am-InGaZnO<sub>4</sub>, O atom (bonded to 1 In, 1 Ga and 1 Zn at 1.81 to 2.10 Å), pristine, quenched model 7; r2SCAN with semicore states (remark: such values missed their lab check; a learned potential made the glass; the sign means little, as η is near 1); quadrupole coupling C_Q of ¹⁷O: -3.23 MHz